Simulation summary

r2SCAN meta-GGA gives rhombohedral RbAu₃Si (R3m) (+1.5% (11-20) biaxial strain, out-of-plane dimension fixed) a frequency of the lowest Γ-point optical mode (negative values denote imaginary frequencies) of 47.23 1/cm.

r2SCAN meta-GGA predicts that tetragonal Au₂In₂BiSb (P-4m2) has a frequency of the lowest Γ-point optical mode (negative values denote imaginary frequencies) of 38.16 1/cm.

MACE-MPA-0 (machine-learned potential) gives hexagonal La₂LuScO₆ (P-6m2) a frequency of the lowest Γ-point optical mode (negative values denote imaginary frequencies) of 66.79 1/cm.

MACE-MPA-0 (machine-learned potential) gives monoclinic AgMnO₂ (C2/m) (remark: not the ground state) a frequency of the lowest Γ-point optical mode (negative values denote imaginary frequencies) of 91.33 1/cm.

PET-OMAD-S (machine-learned potential) predicts that rhombohedral tellurium (R-3) has a frequency of the lowest Γ-point optical mode (negative values denote imaginary frequencies) of 65.37 1/cm.

PET-MAD-S 1.6 (machine-learned potential) gives monoclinic In₃AlP₄ (Pm) a frequency of the lowest Γ-point optical mode (negative values denote imaginary frequencies) of 54.56 1/cm.

Stillinger-Weber (force field) gives CdZn3Se4 (R3m) (+2.4% biaxial strain in the (11-20) plane, other dimensions held) a frequency of the lowest Γ-point optical mode (negative values denote imaginary frequencies) of 51.93 1/cm.

MEAM (force field) predicts that L12 TiNi3 (Pm-3m) has a frequency of the lowest Γ-point optical mode (negative values denote imaginary frequencies) of 199.5 1/cm.